Within GGA-PBEsol, Ag2FeSnSeS3 (Pmn21) (remark: not the ground state) is found to have an average distance d_avg from S to the 4 nearest atoms of 2.429 angstrom.

Neutral O at an interstitial site in Pd₅Au₂Sb (C2/m) (calculated in a cell of 32 atoms) was studied in GGA-PBEsol, where its D(E) averaged from about 0.4 eV below to about 0.4 eV above E_F equals 0.461 states/eV per atom.

the Co₃PtNi₂ (11-20) surface (P3m1) (3.8 Å thin film) was studied in r²SCAN, where its avg. NN distance r_NN equals 2.338 angstrom, its slab thickness between the outermost nuclei equals 2.810 angstrom and its smallest interatomic separation equals 2.177 angstrom.

Sc₂Pd₈Te (P4/mmm) was studied in r²SCAN, where its D(E) averaged from about 0.4 eV below to about 0.4 eV above E_F equals 0.293 states/eV per atom.

The (11-20) surface of SrZn2F6 (P-31m) (5.3 Å film) was studied in optB88-vdW, where its valence band maximum below the vacuum level equals 8.31 eV.

HfAuN (R-3m) was studied in SevenNet-l3i5 (machine-learned potential), where its C44 equals 43.98 GPa, its ν_H equals 0.383, its longitudinal sound speed in the polycrystalline material equals 3.774 km/s, its v_t (polycrystal) equals 1.643 km/s and its Debye temperature derived from elastic moduli equals 216.9 K.

Within HSE, the CaZnSn (110) surface (F-43m) (9.3 Å thin film) is found to have a CBM depth below vacuum of 3.37 eV.

Within r²SCAN, an O-on-N substitution (next to 1 Al, 2 Ga and 1 In) in InGa₅Al₂N₈ (C222) (1 of 16 replaced) is found to have a substitutional energy of -0.96 eV.

Si₂Se (P2₁/m) was studied in BEEF-vdW, where its cell volume per atom equals 24.6 A^3/atom.

Within SOGGA, Se substituting for Te (next to 3 Ca and 3 La) in CaLa3Te4 (P63/mmc) (12.5% Se) is found to have a D(E) averaged from about 0.4 eV below to about 0.4 eV above E_F of 0.587 states/eV per atom.

A 2D slab of Zr₂NbTe₆ (C2/m) (number of layers: 2) was studied in r²SCAN+D3(BJ), where its avg. NN distance r_NN equals 2.853 angstrom, its thickness excluding van der Waals radii equals 10.66 angstrom and its average layer-to-layer distance equals 7.007 angstrom.

Within r²SCAN, the Pd₇Cu₄Ga (10-10) surface (P-3m1) (11.0 Å thin film) is found to have a D(E) averaged from about 0.2 eV below to about 0.2 eV above E_F of 0.453 states/eV per atom.